Q: What does r2SCAN+rVV10 give for amorphous C$_{0.4}$Si$_{0.31}$H$_{0.29}$ (density 1.736 g/cm³) (remark: a learned potential made the glass)?
A: The p is -2.2 GPa.

Q: What does r2SCAN+rVV10 give for amorphous B$_5$C$_{90}$N$_5$ (density 3.092 g/cm³) (remark: a learned potential made the glass)?
A: The p is 7.4 GPa.

Task: estimate the r2SCAN+rVV10 result for amorphous Si$_{0.85}$B$_{0.15}$ (density 2.456 g/cm³) (remark: a learned potential made the glass).
Answer: p 1.9 GPa

Task: estimate the r2SCAN+rVV10 result for amorphous B60C40 at 1.830 g/cm³ (remark: a learned potential made the glass).
Answer: p -6.7 GPa

Task: estimate the r2SCAN+rVV10 result for amorphous Si56N44 at 2.608 g/cm³ (remark: a learned potential made the glass).
Answer: p -3.6 GPa

Task: estimate the r2SCAN+rVV10 result for amorphous C$_{0.53}$H$_{0.47}$ (density 1.947 g/cm³) (remark: a learned potential made the glass; the glass is under strong stress).
Answer: p 13.8 GPa

Q: What does r2SCAN+rVV10 give for amorphous Si–N (75 at.% Si and 25 at.% N, density 2.549 g/cm³) (remark: a learned potential made the glass)?
A: The p is 1.0 GPa.

Task: estimate the r2SCAN+rVV10 result for amorphous Si–H (90 at.% Si and 10 at.% H, density 2.313 g/cm³) (remark: a learned potential made the glass).
Answer: p 2.7 GPa

Q: What does r2SCAN+rVV10 give for amorphous Si79H21 at 2.302 g/cm³ (remark: a learned potential made the glass)?
A: The p is 4.9 GPa.

Task: estimate the r2SCAN+rVV10 result for amorphous Si$_{0.64}$B$_{0.18}$H$_{0.13}$C$_{0.05}$ (density 2.414 g/cm³) (remark: a learned potential made the glass).
Answer: p 3.1 GPa

Q: What does r2SCAN+rVV10 give for amorphous C85H15 at 2.180 g/cm³ (remark: a learned potential made the glass)?
A: The p is 2.9 GPa.

Q: What does r2SCAN+rVV10 give for amorphous C$_{0.55}$Si$_{0.27}$N$_{0.11}$H$_{0.07}$ (density 2.098 g/cm³) (remark: a learned potential made the glass)?
A: The p is -1.2 GPa.

Task: estimate the r2SCAN+rVV10 result for amorphous C$_{0.35}$H$_{0.34}$Si$_{0.31}$ (density 1.958 g/cm³) (remark: a learned potential made the glass).
Answer: p -4.4 GPa

Q: What does r2SCAN+rVV10 give for amorphous Si56H29N15 at 2.368 g/cm³ (remark: a learned potential made the glass)?
A: The p is 5.8 GPa.

Task: estimate the r2SCAN+rVV10 result for amorphous Si$_{0.36}$N$_{0.34}$H$_{0.3}$ (density 2.530 g/cm³) (remark: a learned potential made the glass).
Answer: p 4.2 GPa

Task: estimate the r2SCAN+rVV10 result for amorphous B$_{0.5}$C$_{0.5}$ (density 2.099 g/cm³) (remark: a learned potential made the glass).
Answer: p -1.9 GPa

Task: estimate the r2SCAN+rVV10 result for amorphous Si$_{0.79}$N$_{0.14}$H$_{0.07}$ (density 2.344 g/cm³) (remark: a learned potential made the glass).
Answer: p -0.4 GPa

Q: What does r2SCAN+rVV10 give for amorphous C$_{0.43}$Si$_{0.36}$H$_{0.21}$ (density 2.476 g/cm³) (remark: a learned potential made the glass)?
A: The p is -3.7 GPa.

Task: estimate the r2SCAN+rVV10 result for amorphous C95Si5 at 3.450 g/cm³ (remark: a learned potential made the glass; the glass is under strong stress).
Answer: p 18.1 GPa

Q: What does r2SCAN+rVV10 give for amorphous B55C28N17 at 2.530 g/cm³ (remark: a learned potential made the glass)?
A: The p is 1.8 GPa.

Task: estimate the r2SCAN+rVV10 result for amorphous C$_{0.52}$H$_{0.48}$ (density 1.693 g/cm³) (remark: a learned potential made the glass).
Answer: p 5.6 GPa

Q: What does r2SCAN+rVV10 give for amorphous C61B39 at 3.122 g/cm³ (remark: a learned potential made the glass; the glass is under strong stress)?
A: The p is 29.4 GPa.

Q: What does r2SCAN+rVV10 give for amorphous Si$_{0.86}$N$_{0.14}$ (density 2.344 g/cm³) (remark: a learned potential made the glass)?
A: The p is -1.3 GPa.

Task: estimate the r2SCAN+rVV10 result for amorphous C$_{0.71}$H$_{0.15}$Si$_{0.14}$ (density 2.812 g/cm³) (remark: a learned potential made the glass; the glass is under strong stress).
Answer: p 13.5 GPa

Task: estimate the r2SCAN+rVV10 result for amorphous Si49C40H11 at 2.428 g/cm³ (remark: a learned potential made the glass).
Answer: p -7.4 GPa

Task: estimate the r2SCAN+rVV10 result for amorphous C$_{0.58}$H$_{0.42}$ (density 1.477 g/cm³) (remark: a learned potential made the glass).
Answer: p 1.1 GPa

Task: estimate the r2SCAN+rVV10 result for amorphous N$_{0.495}$Si$_{0.443}$H$_{0.062}$ (density 2.8 g/cm³) (remark: a learned potential made the glass).
Answer: p -3.4 GPa

Q: What does r2SCAN+rVV10 give for amorphous B$_{0.7}$N$_{0.3}$ (density 2.633 g/cm³) (remark: a learned potential made the glass)?
A: The p is -1.0 GPa.

Q: What does r2SCAN+rVV10 give for amorphous C$_{0.67}$Si$_{0.22}$H$_{0.11}$ (density 2.117 g/cm³) (remark: a learned potential made the glass)?
A: The p is -1.4 GPa.

Q: What does r2SCAN+rVV10 give for amorphous Si$_{0.46}$C$_{0.54}$ (density 2.572 g/cm³) (remark: a learned potential made the glass; the glass is under strong stress)?
A: The p is -12.4 GPa.

Task: estimate the r2SCAN+rVV10 result for amorphous Si57H35C8 at 2.213 g/cm³ (remark: a learned potential made the glass; the alloy has partly unmixed).
Answer: p 6.5 GPa

Task: estimate the r2SCAN+rVV10 result for amorphous Si$_{0.64}$N$_{0.36}$ (density 2.818 g/cm³) (remark: a learned potential made the glass).
Answer: p 2.4 GPa